Calculated properties

Formula  Space group  Theory  Result
C11H16Cl2N2O2Zn  P-1  r2SCAN+rVV10  field gradient Vzz (Zn) -3.46 ×10²¹ V/m²; field gradient's asymmetry (Zn) 0.50; quadrupole coupling size (Zn) 10.2 MHz; highest NQR line (Zn) 2.93 MHz
LaIrAuSn2  P4/nmm  r2SCAN  field gradient Vzz (La) 6.03 ×10²¹ V/m²; field gradient's asymmetry (La) 0.00; quadrupole coupling size (La) 30.0 MHz; highest NQR line (La) 6.44 MHz
ScPd7Au4  P-1  r2SCAN  field gradient Vzz (Sc) 0.94 ×10²¹ V/m²; field gradient's asymmetry (Sc) 0.55; quadrupole coupling size (Sc) 4.98 MHz; highest NQR line (Sc) 1.03 MHz
La2RhPtGe4  Amm2  r2SCAN  field gradient Vzz (Rh) -2.88 ×10²¹ V/m²; field gradient's asymmetry (Rh) 0.54
Rb2CrCl3F  Immm  r2SCAN+U+rVV10  field gradient Vzz (Rb) 2.23 ×10²¹ V/m²; field gradient's asymmetry (Rb) 0.51; quadrupole coupling size (Rb) 7.21 MHz; highest NQR line (Rb) 3.76 MHz; field gradient Vzz (Cr) 8.82 ×10²¹ V/m²; field gradient's asymmetry (Cr) 0.15
Ba2Zn2I  R-3m  r2SCAN+rVV10  field gradient Vzz (Ba) -4.36 ×10²¹ V/m²; field gradient's asymmetry (Ba) 0.00; quadrupole coupling size (Ba) 24.9 MHz; highest NQR line (Ba) 12.4 MHz; field gradient Vzz (Zn) 6.15 ×10²¹ V/m²; field gradient's asymmetry (Zn) 0.00
KBeCmF6  P2_1/m  r2SCAN  field gradient Vzz (K) 0.78 ×10²¹ V/m²; field gradient's asymmetry (K) 0.81; quadrupole coupling size (K) 1.13 MHz; highest NQR line (K) 0.624 MHz; field gradient Vzz (Be) -0.067 ×10²¹ V/m²; field gradient's asymmetry (Be) 0.95
Sc4SnCSb  Cmcm  r2SCAN  field gradient Vzz (Sn) -4.67 ×10²¹ V/m²; field gradient's asymmetry (Sn) 0.02; field gradient Vzz (C) 0.49 ×10²¹ V/m²; field gradient's asymmetry (C) 0.01; field gradient Vzz (Sb) -5.85 ×10²¹ V/m²; field gradient's asymmetry (Sb) 0.03
CaMgPt4  F-43m  r2SCAN  field gradient Vzz (Ca) 0.00 ×10²¹ V/m²; field gradient Vzz (Mg) 0.00 ×10²¹ V/m²
Ca2YMgO  P4/mmm  r2SCAN  field gradient Vzz (Ca) 0.47 ×10²¹ V/m²; field gradient's asymmetry (Ca) 0.52; quadrupole coupling size (Ca) 0.461 MHz; highest NQR line (Ca) 0.096 MHz; field gradient Vzz (Y) -12.3 ×10²¹ V/m²; field gradient's asymmetry (Y) 0.00
RbHI3  C2/m  r2SCAN+rVV10  field gradient Vzz (Rb) 1.90 ×10²¹ V/m²; field gradient's asymmetry (Rb) 0.08; quadrupole coupling size (Rb) 6.13 MHz; highest NQR line (Rb) 3.07 MHz; field gradient Vzz (H) 0.96 ×10²¹ V/m²; field gradient's asymmetry (H) 0.03
C18H11O7PRe2  P-1  r2SCAN+rVV10  field gradient Vzz (P) -7.60 ×10²¹ V/m²; field gradient's asymmetry (P) 0.34
CrMnSi2  P2_1  r2SCAN  field gradient Vzz (Cr) 2.41 ×10²¹ V/m²; field gradient's asymmetry (Cr) 0.23; quadrupole coupling size (Cr) 8.74 MHz; highest NQR line (Cr) 4.41 MHz; field gradient Vzz (Mn) 2.40 ×10²¹ V/m²; field gradient's asymmetry (Mn) 0.37
ordered Mg2.5Zn0.5RhIn  P4/mbm  r2SCAN  field gradient Vzz (Rh) 2.51 ×10²¹ V/m²; field gradient's asymmetry (Rh) 0.46; field gradient Vzz (Zn) -4.33 ×10²¹ V/m²; field gradient's asymmetry (Zn) 0.00; quadrupole coupling size (Zn) 12.8 MHz; highest NQR line (Zn) 3.83 MHz
RhSbTe  P2_1/c  r2SCAN  field gradient Vzz (Te) -14.1 ×10²¹ V/m²; field gradient's asymmetry (Te) 0.94
Y4MgAu  F-43m  r2SCAN  field gradient Vzz (Mg) 0.19 ×10²¹ V/m²; field gradient's asymmetry (Mg) 0.00; quadrupole coupling size (Mg) 0.914 MHz; highest NQR line (Mg) 0.274 MHz
C8H20Cl5Hg2N  P-1  r2SCAN+rVV10  field gradient Vzz (N) -0.098 ×10²¹ V/m²; field gradient's asymmetry (N) 0.95; quadrupole coupling size (N) 0.048 MHz; highest NQR line (N) 0.048 MHz
Li2YBiS4  P2/m  r2SCAN  field gradient Vzz (Y) -0.71 ×10²¹ V/m²; field gradient's asymmetry (Y) 0.33; field gradient Vzz (Bi) -2.58 ×10²¹ V/m²; field gradient's asymmetry (Bi) 0.92; quadrupole coupling size (Bi) 26.3 MHz; highest NQR line (Bi) 4.07 MHz
Li2EuSiO4  I-42m  r2SCAN  field gradient Vzz (Li) 0.28 ×10²¹ V/m²; field gradient's asymmetry (Li) 0.00; quadrupole coupling size (Li) 0.269 MHz; highest NQR line (Li) 0.134 MHz; field gradient Vzz (Eu) -0.43 ×10²¹ V/m²; field gradient's asymmetry (Eu) 0.00
CdMnPa2O8  C2  r2SCAN  field gradient Vzz (Cd) -8.72 ×10²¹ V/m²; field gradient's asymmetry (Cd) 0.20; field gradient Vzz (Mn) 2.01 ×10²¹ V/m²; field gradient's asymmetry (Mn) 0.87; quadrupole coupling size (Mn) 16.0 MHz; highest NQR line (Mn) 4.33 MHz
Sc9HfIn2  P4/mmm  r2SCAN  field gradient Vzz (Hf) -3.87 ×10²¹ V/m²; field gradient's asymmetry (Hf) 0.00; quadrupole coupling size (Hf) 315 MHz; highest NQR line (Hf) 67.6 MHz; field gradient Vzz (In) 3.46 ×10²¹ V/m²; field gradient's asymmetry (In) 0.00
Sr4IrO6  R-3c  r2SCAN  field gradient Vzz (O) 9.77 ×10²¹ V/m²; field gradient's asymmetry (O) 0.14; quadrupole coupling size (O) 6.05 MHz; highest NQR line (O) 1.81 MHz
Cu3MgNi4O12  Im-3  r2SCAN+U  field gradient Vzz (Cu) -11.8 ×10²¹ V/m²; field gradient's asymmetry (Cu) 0.25; quadrupole coupling size (Cu) 62.6 MHz; highest NQR line (Cu) 31.6 MHz; field gradient Vzz (Mg) 0.00 ×10²¹ V/m²; field gradient Vzz (Ni) -1.77 ×10²¹ V/m²
C10H10Br2Cl6N2Sn  P2_1/c  r2SCAN+rVV10  field gradient Vzz (N) 2.63 ×10²¹ V/m²; field gradient's asymmetry (N) 0.80; quadrupole coupling size (N) 1.30 MHz; highest NQR line (N) 1.23 MHz; field gradient Vzz (Sn) 3.32 ×10²¹ V/m²; field gradient's asymmetry (Sn) 0.33